Calculated properties

compound & system & theory & remark & result \\
\hline
one Ru atom on free-standing graphene with a hexavacancy (one ring removed) & at its final position after adsorption & r²SCAN+rVV10 & this method missed its lab check & distance from the sheet's mid-plane 0.00 Å \\
Mn single atom on pristine 1T-phase PtSe₂ monolayer, free-standing & at the transition state for crossing the sheet & r²SCAN+rVV10 & - & distance from the sheet's mid-plane 0.13 Å; QB(Mn) 1.09 e; nearest-neighbour Mn–Se distance 2.39 Å; nearest-neighbour Mn–Pt distance 2.48 Å; deformation energy of the sheet 4.64 eV \\
one Pt atom on an ideal, vacancy-free GaS ML membrane (freestanding) & at the site with the largest binding energy & r²SCAN+rVV10 & - & distance from the sheet's mid-plane 0.31 Å; QB(Pt) -1.23 e; μ_Pt (Hirshfeld) 0.00 μ_B; total magnetic moment 0 μ_B; nearest-neighbour Pt–Ga distance 2.42 Å \\
single Mg adatom on free-standing graphene with a divacancy whose reconstruction gives three five-membered and three seven-membered rings & at its final position after adsorption & r²SCAN+rVV10 & this method missed its lab check & distance from the sheet's mid-plane 1.87 Å \\
one Rh atom on suspended single-layer 1H-WS₂ with a vacancy cluster of one W plus its six nearest-neighbour S atoms & at its final position after adsorption & r²SCAN+rVV10 & this method missed its lab check & distance from the sheet's mid-plane 0.01 Å \\
one Ta atom on free-standing monolayer 1H-TaS2 with one Ta vacancy & at its final position after adsorption & rev-vdW-DF2 & the same calculation in r2SCAN+rVV10 missed its lab check & distance from the sheet's mid-plane 0.00 Å \\
one Ti atom on free-standing monolayer graphene with a single C vacancy at 2% biaxial stretching & at the transition state for crossing the sheet & r²SCAN+rVV10 & - & distance from the sheet's mid-plane 0.13 Å; QB(Ti) 1.77 e; μ_Ti (Hirshfeld) 0.00 μ_B; total magnetic moment 0 μ_B; nearest-neighbour Ti–C distance 1.83 Å; deformation energy of the sheet 2.29 eV \\
V single atom on pristine 1T-phase PtS₂ monolayer, free-standing & at the transition state for crossing the sheet & r²SCAN+rVV10 & - & distance from the sheet's mid-plane 0.01 Å; QB(V) 1.51 e; μ_V (Hirshfeld) 1.02 μ_B; total magnetic moment 1 μ_B; nearest-neighbour V–S distance 2.22 Å; nearest-neighbour V–Pt distance 2.34 Å \\
Rh single atom on pristine 1T-phase PtS₂ monolayer, free-standing & at the transition state for crossing the sheet & r²SCAN+rVV10 & - & distance from the sheet's mid-plane 0.21 Å; QB(Rh) 0.43 e; μ_Rh (Hirshfeld) 0.31 μ_B; total magnetic moment 1 μ_B; nearest-neighbour Rh–S distance 2.21 Å; nearest-neighbour Rh–Pt distance 2.58 Å \\
one Ta atom on free-standing pristine monolayer 1T-PtSe2 & at the transition state for passing through & r²SCAN+rVV10 & - & distance from the sheet's mid-plane 0.02 Å; QB(Ta) 1.81 e; μ_Ta (Hirshfeld) 0.27 μ_B; total magnetic moment 1 μ_B; nearest-neighbour Ta–Se distance 2.42 Å; nearest-neighbour Ta–Pt distance 2.46 Å \\
one H atom on pristine 2D SiO₂ (freestanding hexagonal bilayer) & at the top of the permeation barrier & r²SCAN+rVV10 & - & distance from the midplane of the sheet 2.50 Å; Bader effective charge of H 0.01 e; magnetic moment in the PAW sphere of H 0.38 μB; nearest-neighbor distance from guest H to sheet O 2.65 Å; nearest-neighbor distance from guest H to sheet Si 3.15 Å; maximum atomic displacement in the sheet 0.03 Å \\
one Mn atom on free-standing graphene with a six-atom hole (one ring) whose 6 rim atoms each carry one H & where it lands & r²SCAN+rVV10 & this method missed its lab check & distance from the sheet's mid-plane 1.75 Å \\
one Ir atom on suspended single-layer 1H-WS₂ with a vacancy cluster of one W plus its six nearest-neighbour S atoms & at its final position after adsorption & r²SCAN+rVV10 & this method missed its lab check & distance from the sheet's mid-plane 0.01 Å \\
Mo on free-standing 1L h-BN with a V_B under +4% biaxial strain (tensile) & at the transition state for crossing the sheet & r²SCAN+rVV10 & - & distance from the sheet's mid-plane 0.00 Å; QB(Mo) 1.52 e; μ_Mo (Hirshfeld) 2.37 μ_B; total magnetic moment 3 μ_B; nearest-neighbour Mo–N distance 1.87 Å; deformation energy of the sheet 0.64 eV \\
Fe single atom on pristine 1T-phase TiS₂ monolayer, free-standing & at the transition state for crossing the sheet & r²SCAN+rVV10 & - & distance from the sheet's mid-plane 0.00 Å; QB(Fe) 0.68 e; μ_Fe (Hirshfeld) 2.79 μ_B; total magnetic moment 2 μ_B; nearest-neighbour Fe–S distance 2.24 Å; nearest-neighbour Fe–Ti distance 2.44 Å \\
one K adatom on free-standing 1L 1H-MoS₂ with one substitutional Re (Re_Mo) & at the transition state for crossing the sheet & r²SCAN+rVV10 & - & distance from the sheet's mid-plane 0.00 Å; QB(K) 0.59 e; μ_K (Hirshfeld) 0.00 μ_B; total magnetic moment 0 μ_B; nearest-neighbour K–Re distance 2.30 Å; nearest-neighbour K–S distance 2.56 Å \\